Compound, Case, Functional, Remark, Result
gaseous Ru(CO)(CNMe), name: carbonyl(methyl isocyanide)ruthenium, binary-encounter-Bethe (BEB) theory on Hartree-Fock orbitals with an ωB97M-V threshold, not checked against measurements; Hartree-Fock's electronic state may differ from DFT's; a ground state's spin is unsure, peak total electron-impact ionization cross section 16.1 Å²; electron energy at the peak of the ionization cross section 77 eV
Al2O3/Ge(001), mean line of the regular Al atoms inside the amorphous Al2O3 in a stack, PBEsol ΔSCF on HSE06 geometries, one small model of the interface, "core-level Al 2p binding energy (from the valence band maximum of Ge, calibrated to one measured line) 74.59 eV"
pristine W(110), "reaction Ru(tmm)(CO)3 → C7H5O3Ru* + H* (by C-H scission; Ru(tmm)(CO)3 = tricarbonyl(trimethylenemethane)ruthenium) at a full inhibitor layer of trimethoxy(propyl)silane (bound by Si(nPr)(OMe)3 → SiC5H13O2* + CH2O* + ½ H2; 2.0 per nm²), less one molecule per cell,, 1.48 nm² surface unit cell, gas-phase pressure of 10 Pa", transition-state theory on r2SCAN+rVV10, not checked against measurements; the reference layer relaxed to a lower form; with estimated vibrations, "log10 of the net rate per site in s⁻¹, ignoring competing reactions (150 °C) 4.2; log10 of the net rate per site in s⁻¹, ignoring competing reactions (250 °C) 4.2; log10 of the net rate per site in s⁻¹, ignoring competing reactions (350 °C) 4.1"
amorphous TiO2 with 4.1 OH groups per square nanometer and the Mo(CO)5 adsorbate left when Mo(CO)6 reacts and CO leaves, "H2 adsorbed, 1.46 nm² surface unit cell, gas-phase pressure of 10 Pa", transition-state theory on r2SCAN+rVV10, not checked against measurements; one patch of a glass that a learned potential made, "log10 of the equilibrium fractional coverage by the intact molecule, ignoring reactions (250 °C) -7.4"
amorphous InGaZnO4, "In atom (bonded to 5 O; to 6 O without the defect; 2.35 Å from the defect) at an O vacancy (charge 0; the missing O was bonded to 2 In, 1 Ga and 1 Zn; nearest metals In at 2.1 Å, Zn at 2.2 Å, In at 2.3 Å, Ga at 2.4 Å and Zn at 3.3 Å)", HSE06 on r2SCAN geometries, "such values missed their lab check, which had only other elements; a learned potential made the glass", quadrupole coupling C_Q of ¹¹⁵In 199 MHz
wurtzite AlN with Zn on 16.7% of the cation sites and Si on 16.7% of the cation sites, "stress-free, one quasi-random Al32Zn8Si8N48 cell, uniform polarization reversal through the layered hexagonal structure", r2SCAN, not checked against measurements, "switching barrier 342.2 meV per formula unit; energy of the reversed state relative to the start, with the dopants left in place 0.1 meV per formula unit; spontaneous polarization (half the charge switched along c) 137.7 μC/cm²"
supported Ta_4 cluster on bare α-Al2O3(0001), "most stable configuration found, no reaction with the surface", PBEsol, the same calculation in r2SCAN+rVV10 missed its lab check; the flat form isn't level, binding energy per atom against isolated adatoms (positive if bound) 2.23 eV; energy to detach one atom as an isolated adatom 3.24 eV; energy per atom relative to the bulk metal 2.65 eV; binding energy per atom against free atoms (positive if bound) 6.29 eV; energy to split into adsorbed clusters of 2 and 2 atoms 4.48 eV
intermediate in the aqueous cleavage of the Y-O bond of YCl2(H2O)-OY(OH)2(H2O) (a cluster model of Y2O3) by HF with H3O⁺, "3 further explicit waters, etchant at 1 mol/L, its parts already together, a path on which the metal first binds the new group; at this point: with the bond whole and a new group other than water on the metal", ωB97M-V/SMD//B3LYP-D4, -, Y-O Wiberg bond order (bond to the leaving group) 0.45; intrinsic atomic orbital charge on the central Y 1.24 e; intrinsic atomic orbital charge on the leaving O -0.81 e; Y-F Wiberg bond order (new bond) 0.53